Calculated properties

cristobalite-like GeSe2 [I-42d], C on Se's site
functional: DFT-HSE06
d_min(C–Se), q = +2: 1.78 angstrom
displacement of C from the lattice site in charge state +2: 1.20 angstrom
d_min(C–Se), q = +1: 1.87 angstrom
displacement of C from the lattice site in charge state +1: 1.07 angstrom